Sc2Ir5P2 (scandium iridium phosphide) [No. 123], Ag_Ir center (14-fold site), substitution level 1/20
functional: PBEsol
DOS within ~0.4 eV of EF: 0.329 states/eV per atom

TaSi2C3 [No. 119], H_i⁰ center, 30-atom supercell, elemental reference states
functional: PET-OMat-S (machine-learned potential)
defect formation enthalpy ΔHf: 0.48 eV

Ga5Al2P5As2 [No. 8], V_P⁰ center (site 4 of 5), 28-atom supercell, elemental reference states
functional: PBEsol
defect formation enthalpy ΔHf: 3.56 eV

Hf3Zr4VN8 (hafnium zirconium vanadium nitride) [No. 166], neutral antisite vanadium on the zirconium sublattice (site 2 of 2), 32-atom supercell, elemental reference states
functional: SOGGA
remark: doubtful: it includes the strain energy of another functional's geometry
defect formation enthalpy ΔHf: 2.27 eV

Sc4PtZn2Ga intermetallic [No. 166], Ti_Sc center (8-fold site), substitution level 1/16
functional: HSE06
ΔE_sub: 0.77 eV

AgIn2Te3I (0 1 0) [No. 8], 11.1 Å slab
functional: sX-LDA
IP: 5.45 eV

ZrTiAs2Te2 [No. 44]
functional: PET-OMAD-S (machine-learned potential)
volume per atom: 21.1 A^3/atom

K2MgCoH6 (potassium magnesium cobalt hydride) [No. 164], (11-20)-oriented surface, 8.6 Å slab
functional: HSE06
theoretical bandgap: 0.00 eV